We ran PBEsol on SnWO5 (space group Pm) (+2.4% uniaxial strain along [100]) and found that its calculated smallest valence-to-conduction band gap at the same k-point is 1.362 eV.